## corundum (Al2O3), Re_Al, spin-3/2 center with charge +1 and roughly C3 symmetry
DD-PBE0 on HSE06 geometries results
net spin on all the Al atoms: 0.05 electrons
net spin on all the O atoms: 0.65 electrons
net spin on all the Re atoms: 2.29 electrons

## c-In2O3, F_i-H_i pair, total spin moment of 1 μB in the +1 charge state and 0 μB in the 0 charge state
HSE06 + one-dimensional multiphonon theory results
remark: other routes probably dominate; such values missed their lab check badly, and real capture can be far faster
direct multiphonon capture cross-section at 300 K (electron capture at charge +1): 6.8e-19 cm²
direct multiphonon capture cross-section at 150 K (electron capture at charge +1): 3.2e-20 cm²
direct multiphonon capture cross-section at 450 K (electron capture at charge +1): 4.5e-18 cm²
direct multiphonon capture coefficient at 300 K (electron capture at charge +1): 1.7e-11 cm³/s
activation energy of the capture cross-section near 300 K (electron capture at charge +1): 0.13 eV